Compound, System, Functional, Remark, Harmonic wavenumber [cm-1]
alpha-SnO, "hydrogen–hydrogen complex (H_i–H_i), charge +2, C1 symmetry, local vibrational mode: the 3rd highest of 6, a bend or wag of H across its bond to O", HSE06 at r2SCAN's lattice, the structure may be metastable in r2SCAN, 1031